Simulation summary

strained cells' stresses (r2SCAN+rVV10) predicts that triclinic Hg₄As₃P₅ (P1) has a longitudinal modulus, as AMSET was given it of 57 GPa.

r2SCAN+rVV10 gives tetragonal BeGeSb₂ (I4̄2d) a lattice thermal conductivity along a at 300 K by the Boltzmann equation in r2SCAN of 38.13 W/(m K), a lattice thermal conductivity along b at 300 K by the Boltzmann equation in r2SCAN of 38.13 W/(m K), a lattice thermal conductivity along c at 300 K by the Boltzmann equation in r2SCAN of 35.83 W/(m K), a free path beyond which half of the heat is carried at 300 K by the Boltzmann equation in r2SCAN of 455.4 nm, a mean lattice thermal conductivity with one isotope of each element at 300 K by the Boltzmann equation in r2SCAN of 39.46 W/(m K) and a share of the heat-carrying phonons' scattering that is by four-phonon collisions at 300 K by the Boltzmann equation in r2SCAN of 9.6 %.